At the PET-MAD-S 1.6 (machine-learned potential) level, Na₂CuP in Cmcm, no. 63 ([100] axis strained by +2.4%, remaining dimensions unchanged) shows an energy relative to the unstrained structure of 2.649 meV per atom and a uniaxial stress (+ tensile, − compressive) of 1.747 GPa. According to PET-MAD-S 1.6 (machine-learned potential), chalcopyrite MgSiN₂ (-1.5% uniaxial deformation along [110]) has an energy relative to the unstrained structure of 1.489 meV per atom and a uniaxial stress (+ tensile, − compressive) of -3.059 GPa. At the PET-OMat-S (machine-learned potential) level, NaLiV₂O₆ in C2/c, no. 15 (-2% isotropic strain within the (001) plane) shows an energy relative to the unstrained structure of 1.679 meV per atom and a mean biaxial stress (tension positive) of -0.990 GPa. According to MACE-MPA-0 (machine-learned potential), NiSc in Pm3̄m, no. 221 (+3% (001) biaxial strain, out-of-plane dimension fixed) has an energy relative to the unstrained structure of 21.76 meV per atom and a mean biaxial stress (tension positive) of 6.797 GPa. According to GGA-PBE, a sheet of GaTe (ε_biax = -1.2% in plane) has an energy relative to the unstrained structure of 2.386 meV per atom and a mean in-plane 2D stress (positive = tensile) of -0.884 N/m. According to SevenNet-l3i5 (machine-learned potential), Ge₃Si₅ in Amm2, no. 38 (-0.8% uniaxial deformation along [010]) has an energy relative to the unstrained structure of 0.489 meV per atom and a uniaxial stress (+ tensile, − compressive) of -0.907 GPa. At the MACE-MPA-0 (machine-learned potential) level, CuPt-ordered InGaAs₂ in R3m, no. 160 (+1% isotropic strain within the (0001) plane) shows an energy relative to the unstrained structure of 1.769 meV per atom and a mean biaxial stress (tension positive) of 1.041 GPa. According to GGA-PBEsol, GaAlP2 in P-4m2 (+1.5% uniaxial strain along [001], other dimensions held) has an energy relative to the unstrained structure of 1.742 meV per atom and a uniaxial stress (+ tensile, − compressive) of 1.948 GPa. At the GGA-PBEsol level, alpha-LiAlO2 in R-3m (-1.2% biaxial strain in the (0001) plane) shows an energy relative to the unstrained structure of 3.988 meV per atom and a mean biaxial stress (tension positive) of -6.236 GPa. At the MACE-MPA-0 (machine-learned potential) level, BaSnHf2O6 in Pmm2 (+1.6% biaxial strain in the (001) plane) shows an energy relative to the unstrained structure of 6.432 meV per atom and a mean biaxial stress (tension positive) of 4.282 GPa. According to PET-OMAD-S (machine-learned potential), CdPbSSe in R3m, no. 160 (-2% isotropic strain within the (101̄0) plane) has an energy relative to the unstrained structure of 5.571 meV per atom and a mean biaxial stress (tension positive) of -1.827 GPa. According to PET-MAD-S 1.6 (machine-learned potential), SnPSe₃ in P2₁/c, no. 14 (-1% uniaxial deformation along [100]) has an energy relative to the unstrained structure of 0.385 meV per atom and a uniaxial stress (+ tensile, − compressive) of -0.465 GPa.